{"formula": "non-crystalline In–Ga–Zn oxide with [In]:[Ga]:[Zn] = 1:3:6", "case": "Zn atom (bonded to 4 O; 3.08 Å from the defect) at interstitial H (charge +1; as a hydroxyl; nearest metals Zn at 2.5 Å, Zn at 2.5 Å, In at 2.7 Å, Ga at 2.9 Å and Zn at 3.0 Å)", "xc": "r2SCAN", "remark": "such values missed their lab check; a learned potential made the glass; the structure isn't a minimum in HSE06", "⁶⁷Zn quadrupole coupling constant (C_Q) [MHz]": 34.0, "asymmetry parameter of the nuclear quadrupole interaction": 0.60}